DFT results

Q: What does HSE06 hybrid DFT give for rutile SnO2 in P42/mnm?
A: The magnetic moment is 0.00 μB/atom.

Task: estimate the r²SCAN+rVV10 result for I2 Sn1 in P-3m1.
Answer: magnetic moment 0.00 μB/atom

Q: What does r²SCAN+rVV10 give for B2 O8 Si2 Sr1 in Pnma?
A: The magnetic moment is 0.00 μB/atom.

Task: estimate the r²SCAN+rVV10 result for In1 Nb1 Ni1 in F-43m.
Answer: magnetic moment 0.00 μB/atom

Task: estimate the rev-vdW-DF2 result for Bi2 Te3 in R3m.
Answer: magnetic moment 0.00 μB/atom

Task: estimate the r²SCAN+rVV10 result for O6 Si1 Th2 in C2.
Answer: magnetic moment 0.00 μB/atom

Q: What does r2SCAN meta-GGA give for Cs1 H4 In1 in R3m?
A: The magnetic moment is 0.00 μB/atom.

Q: What does r²SCAN+rVV10 give for Cl4 Na1 Pr1 in P3 (remark: 4f moments left out)?
A: The magnetic moment is 0.00 μB/atom.

Task: estimate the r2SCAN meta-GGA result for Co1 Ge1 Ta4 in I422.
Answer: magnetic moment 0.00 μB/atom

Q: What does r²SCAN+rVV10 give for TlReO4 in Pnma?
A: The magnetic moment is 0.00 μB/atom.

Q: What does r²SCAN+rVV10 give for Ni1 Te6 Y2 in Amm2?
A: The magnetic moment is 0.00 μB/atom.

Task: estimate the r2SCAN meta-GGA result for K1 O5 Ta2 in I4_1/amd.
Answer: magnetic moment 0.00 μB/atom

Task: estimate the r²SCAN+rVV10 result for Nb2 S4 Zn1 in Pmc2_1.
Answer: magnetic moment 0.00 μB/atom

Task: estimate the r2SCAN meta-GGA result for B4 Ba1 O7 in P2/c.
Answer: magnetic moment 0.00 μB/atom

Task: estimate the HSE06 hybrid DFT result for YAgSe2 in P3m1.
Answer: magnetic moment 0.00 μB/atom

Task: estimate the r2SCAN meta-GGA result for C1 Sb1 Zr2 in P6_3/mmc.
Answer: magnetic moment 0.00 μB/atom

Q: What does HSE06 hybrid DFT give for Ca1 K4 O4 Zn1 in I222?
A: The magnetic moment is 0.00 μB/atom.

Task: estimate the r²SCAN+rVV10 result for La1 O1 S2 Ti1 in Pnma.
Answer: magnetic moment 0.00 μB/atom

Task: estimate the DFT (PBEsol) result for LaCu4PO in Cmcm.
Answer: magnetic moment 0.00 μB/atom

Q: What does r²SCAN+D3 give for O2 Si1 in I4/mcm?
A: The magnetic moment is 0.00 μB/atom.

Task: estimate the r²SCAN+rVV10 result for Al1 C2 Li2 Lu1 in P3m1.
Answer: magnetic moment 0.00 μB/atom

Task: estimate the r2SCAN meta-GGA result for Ba1 Br1 K1 Te1 in R3m.
Answer: magnetic moment 0.00 μB/atom

Q: What does r²SCAN+rVV10 give for double perovskite Ba2YBiO6 in Fm-3m?
A: The magnetic moment is 0.00 μB/atom.

Q: What does r²SCAN+D4 give for Se1 Te1 in P3_221?
A: The magnetic moment is 0.00 μB/atom.

Q: What does HSE06 hybrid DFT give for F1 H1 Mg1 in C2/m?
A: The magnetic moment is 0.00 μB/atom.

Task: estimate the r²SCAN+rVV10 result for Cl2 Se2 Th1 in P-1.
Answer: magnetic moment 0.00 μB/atom

Task: estimate the r2SCAN meta-GGA result for ordered Na0.5Li2.5Sb in R3m.
Answer: magnetic moment 0.00 μB/atom

Q: What does DFT (PBEsol) give for L12 YPt3 in Pm-3m?
A: The magnetic moment is 0.00 μB/atom.

Task: estimate the r2SCAN meta-GGA result for BaCo4Si2P10 in C2/m.
Answer: magnetic moment 0.00 μB/atom

Q: What does r²SCAN+rVV10 give for Cs2 I6 Pt1 in I4/mmm?
A: The magnetic moment is 0.00 μB/atom.

Q: What does r2SCAN meta-GGA give for Ba4 Ge1 O12 Ti3 in R3m?
A: The magnetic moment is 0.00 μB/atom.

Q: What does HSE06 hybrid DFT give for Al1 Sb1 Se2 Zn2 in Imm2?
A: The magnetic moment is 0.00 μB/atom.